* ZnHgSSe (R3m, no. 160), Cl_Se defect, x_Cl = 25%: PBE computed gap between filled and empty levels 0.000 eV
* TiZrS₄ (P3̄m1, no. 164), V_Zr⁰ defect, +1% biaxial strain in the (0001) plane, 24-atom supercell: HSE06 (remark: doubtful: the moment doesn't fit the electron count, so bands are partly filled on this k-mesh) computed gap between filled and empty levels 0.000 eV, net spin moment of the cell 1 μB, largest spin moment on one atom 0.124 μB
* InGaAsSb (Pmm2, no. 25), As_Sb⁰ defect, 32-atom host supercell: PBEsol computed gap between filled and empty levels 0.000 eV
* Ge₇Si₅ (P3m1, no. 156), P_Si defect (site 5 of 5), x_P = 5%: r2SCAN (remark: doubtful: the moment doesn't fit the electron count, so bands are partly filled on this k-mesh) computed gap between filled and empty levels 0.000 eV
* GaAlNP (R3m, no. 160): r2SCAN+D3(BJ) computed gap between filled and empty levels 0.000 eV
* MoW₃Se₄Te₄ (Pm, no. 6), As_Te defect (site 3 of 4), 1 of 8 replaced: rVV10 computed gap between filled and empty levels 0.000 eV
* AlGa₂P₂Sb (P3m1, no. 156), Sbᵢ⁰ defect, 24-atom host supercell: PBE+D3(BJ) computed gap between filled and empty levels 0.000 eV
* AlInSb₂ (Cm, no. 8), V_Sb⁰ defect (site 2 of 6), 36-atom host supercell: PBEsol computed gap between filled and empty levels 0.000 eV
* Ga₄CdAs₄Se (Cm, no. 8): BLYP computed gap between filled and empty levels 0.000 eV
* ZnSnSb2 (I-42d): PBEsol computed gap between filled and empty levels 0.023 eV
* trigonal Te (P3221), Se substituting for Te, 1 in 27: PBE+D3(BJ) computed gap between filled and empty levels 0.000 eV
* In₃P₂Sb (P2, no. 3), Pᵢ⁰ defect, 24-atom host supercell: PBE computed gap between filled and empty levels 0.000 eV